First-principles data

We ran DFT-r2SCAN on an O atom (bonded to 3 In at 2.01 to 2.22 Å) in amorphous oxide with a metal composition of In:Ga:Zn = 10:1:1 (quenched structure 4, no defects) (remark: such values missed their lab check; a learned potential made the glass) and found that its ¹⁷O quadrupole coupling constant (C_Q) is 3.81 MHz and its quadrupolar asymmetry parameter ηQ is 0.72.
We ran TASK on H interstitial near the nitrided SiO₂/4H-SiC interface on the polar faces (1.5 Å into the amorphous SiO2 from interface 1, the Si face, (0001), of 4H-SiC against nitrided SiO2, bonded to 1 C at charge +2, bonded to 1 C at charge -1) (remark: one site in one model; one charge is only metastable; includes a wider rearrangement of the stack; not converged with the cell's size; the same calculation in HSE06 missed its lab check) and found that its E(+2/+1) − EV in terms of the 4H-SiC valence band edge is -0.47 eV.
When CN on α-cristobalite SiO₂(101) with 4.9 single silanols per nm² (coverage 0.61 per nm², reacted: CHNO (with OH from the surface, on Si)) is calculated with ωB97M-V//r²SCAN+rVV10 (remark: the same calculation in r2SCAN+rVV10 missed its lab check; other products may be lower), the reactive adsorption energy E_ads vs. gas-phase adsorbate (more negative = stronger binding) is -1.62 eV.
We ran DFT-r2SCAN on a random wurtzite Zn0.833Cd0.167O alloy and found that its mean Bader charge per Zn atom is 1.29 e, its mean Bader charge per Cd atom is 1.21 e and its mean Bader charge per O atom is -1.28 e.